Calculated properties

We ran r2SCAN on Mg5PdPt6 (Immm, no. 71) and found that its ⟨q_Bader⟩(Mg) is 1.63 e, its ⟨q_Bader⟩(Pd) is -0.32 e and its ⟨q_Bader⟩(Pt) is -1.30 e.

We ran r2SCAN on Y5Sc2 (C2/c, no. 15) and found that its ⟨q_Bader⟩(Y) is 0.23 e and its ⟨q_Bader⟩(Sc) is -0.58 e.

When Na4YPu3S8 (R-3m, no. 166) is calculated with r2SCAN, the ⟨q_Bader⟩(Na) is 0.87 e, the ⟨q_Bader⟩(Y) is 2.03 e, the ⟨q_Bader⟩(Pu) is 1.81 e and the ⟨q_Bader⟩(S) is -1.37 e.

We ran r2SCAN+rVV10 on Cs2CuNbSe4 (Fddd) and found that its ⟨q_Bader⟩(Cs) is 0.81 e, its ⟨q_Bader⟩(Cu) is 0.35 e, its ⟨q_Bader⟩(Nb) is 1.64 e and its ⟨q_Bader⟩(Se) is -0.90 e.